Simulation summary

Formula & Symmetry & Case & Method & Remark & Result \\
\hline
bixbyite indium oxide & Ia-3, #206 & N_O–Zn_In pair, charge -1, spin 1/2, on the In site with 6 O at a mean 2.19 Å, about C1 symmetry, nucleus: In with 1 N at 2.11 Å and 5 O at 2.20 to 2.23 Å, 2.11 Å from the atom with the most spin & PBEsol on HSE06 geometries & the isotropic part lacks core polarization & indium-115 isotropic HFC constant -221 MHz; b(¹¹⁵In) (A∥ = a + 2b) -1.55 MHz \\
amorphous oxide of In and Ga in the atomic ratio 1:5 & - & O atom (bonded to 1 In and 2 Ga; 3.99 Å from the defect) at an O vacancy holding one H (charge -1; as H on metal; the missing O was bonded to 1 In and 2 Ga; nearest metals Ga at 1.8 Å, In at 2.1 Å, Ga at 2.1 Å, Ga at 3.4 Å and Ga at 3.6 Å) & HSE06 on r²SCAN geometries & such values missed their lab check; a learned potential made the glass; metals trap two of the electrons, and in HSE06 such forms are almost never as stable as charge +1 & C_Q(¹⁷O) 5.57 MHz \\
cubic tungsten (W) & Im-3m, #229 & randomly placed Rh atoms on W sites, 3.0 defects per 100 lattice sites & GGA-PBEsol & - & typical Rh–Rh NN distance 5.32 Å; typical nearest-neighbor distance from Rh to W 2.72 Å; typical W–W NN distance 2.70 Å \\
sapphire (alumina) & - & W_Al, overall spin moment 3 μB when the defect charge is 0, 2 μB when it is -1 & HSE & a lower state was found & (0/-) CTL above the VBM 7.15 eV; (0/-) CTL below the CBM 0.97 eV \\
cubic carbon (C) & Fd-3m, #227 & Ba_C, defect conc. 1E20/cm3, q = +2, 2 unpaired e⁻, excl. free-carrier scattering & HSE06 (partly with r²SCAN force constants) + T-matrix and Boltzmann transport & the same calculation in r2SCAN missed its lab check on dopants that give free carriers; leaves out scattering by the defect's spin or reorientation; from a small supercell, whose images affect the defect strongly & phonon thermal conductivity at 200 K 472 W/mK; phonon thermal conductivity at 400 K 397 W/mK; phonon thermal conductivity at 600 K 371 W/mK \\
protonolysis reaction WO(NH2)2Cl2(g) + NH3(g) → WO(NH2)3Cl(g) + HCl(g) & - & - & PBE0-D3(BJ)//ωB97X-D3(BJ) & the same calculation in ωB97M-V missed its lab check on activation energies; the saddle lies below the separated products & enthalpy of activation at 298 K (singlet pathway, from separated reactants) 22.4 kJ/mol \\
IrAl & Pm-3m & free-standing 2.44 nm diameter [100] nanowire, 104 atoms per repeat, as Al52Ir52 & r²SCAN & - & broken-bond fraction of the ideal bulk-truncated structure (bulk bonds ≤ 3.11 Å) 11 %; fraction of undercoordinated atoms in the ideal bulk-cut structure 38 % \\
diamond cubic Si & Fd-3m & C on Si's site next to interstitial Co, in its lowest form at each charge & HSE & - & formation energy change ΔE_form of the defect in charge state 0 for a -1.5% hydrostatic change in cell volume -223 meV; formation energy change ΔE_form of the defect in charge state 0 for a +1.5% hydrostatic change in cell volume 216 meV; ΔEf at -2% biaxial strain in the (001) plane, lowest-energy defect orientation, q = 0 -519 meV; ΔEf at +2% biaxial strain in the (001) plane, lowest-energy defect orientation, q = 0 291 meV; formation enthalpy change of the defect in charge state 0 with uniaxial loading along [110] to -1% strain, preferred orientation -138 meV; formation enthalpy change of the defect in charge state 0 with uniaxial loading along [110] to +1% strain, preferred orientation 68 meV \\